DFT results

Within r2SCAN+rVV10, monoclinic Ga2Cu2Te3Se [C2, #5] is found to have a lattice thermal conductivity along a at 300 K by the Boltzmann equation in r2SCAN of 10.30 W/(m K), a lattice thermal conductivity along b at 300 K by the Boltzmann equation in r2SCAN of 9.77 W/(m K), a lattice thermal conductivity along c at 300 K by the Boltzmann equation in r2SCAN of 9.82 W/(m K), a free path beyond which half of the heat is carried at 300 K by the Boltzmann equation in r2SCAN of 154.5 nm, a mean lattice thermal conductivity with one isotope of each element at 300 K by the Boltzmann equation in r2SCAN of 10.17 W/(m K) and a share of the heat-carrying phonons' scattering that is by four-phonon collisions at 300 K by the Boltzmann equation in r2SCAN of 13.7 %.
Within rev-vdW-DF2, ikunolite (Bi4S3) [R-3m, #166] is found to have an energy of formation of -0.27 eV per atom.